Calculated properties

crystal	space group	case	functional	remark	result
TiHfZrTaSe8	Cm, no. 8	2 GPa	r2SCAN+D3(BJ)	-	density of states within about 0.4 eV of the Fermi level 0.326 states/eV per atom
NbCo6Ti5 intermetallic	Cmmm, no. 65	-	PBEsol	doubtful: the average over energy may be far from the value at the Fermi level itself, and can even change the other way	density of states within about 0.4 eV of the Fermi level 1.159 states/eV per atom
BaSrMg5Cu5 intermetallic	Pmmm, no. 47	-	BEEF-vdW	-	density of states within about 0.4 eV of the Fermi level 0.518 states/eV per atom
Y7Ir2Te2	Imm2	+1.5% biaxial strain in the (010) plane, other dimensions held	PBEsol	-	density of states within about 0.4 eV of the Fermi level 0.828 states/eV per atom; energy relative to the unstrained cell 5.344 meV/atom; mean in-plane stress, positive in tension 2.297 GPa